Calculated properties

According to rev-vdW-DF2, adsorbed RuO(CH3)F3 on Ru(0001) has a longest C-H bond length within the adsorbate of 1.20 Å, a longest Ru-F bond length within the adsorbate of 2.31 Å and a Ru-O bond length within the adsorbate of 2.13 Å.